Calculated properties

MoS3Se5W3 (#8) was studied in PBE+D3(BJ), where its cell volume per atom equals 19 A^3/atom.
Mg2O3Zn (#139) (+1.5% (001) biaxial strain) was studied in DFT-HSE06, where its theoretical E_gap equals 4.2 eV.
GeSiO4 (Imm2) (at 5 GPa) was studied in DFT-r2SCAN, where its theoretical minimum direct band gap equals 4.986 eV.
Within PBE+U, Ba3CoO7V (#41) is found to have a net spin moment of 0.0 μB/atom.
Within AM05, B20 manganese monosilicide (#198) is found to have a mean density of states in a window of roughly ±0.2 eV centred on E_F of 0.702 states/eV per atom, a spin polarization near the Fermi level of -39.91 % and a largest single-site spin moment (m_max) of 0.995 μB. When it is measured, the ordered moment is 0.4 μB (B20, for Mn, approximate, helical ordered state).
barium (Ba) (#191) was studied in DFT (LDA), where its mean density of states in a window of roughly ±0.4 eV centred on E_F equals 1.273 states/eV per atom and its total energy with respect to the body-centered cubic phase equals 305.6 meV/atom.
Within MACE-MPA-0 (machine-learned potential), Co3Ge2SiTi3 (#189) (-3% (0001) biaxial strain) is found to have a cell volume per atom of 13 A^3/atom.
diopside (calcium magnesium metasilicate) (#15) (-2% (001) biaxial strain) was studied in mBJ, where its theoretical E_gap equals 7.4 eV.